DFT results

| formula | symmetry | theory | one-third of the trace of the high-frequency dielectric tensor | n_avg (long-wavelength limit, mean over directions) | Δn (n_e − n_o) |
|---|---|---|---|---|---|
| Mg2CaN2 | P-3m1 | PBE | 5.841 | 2.417 | 0.109 |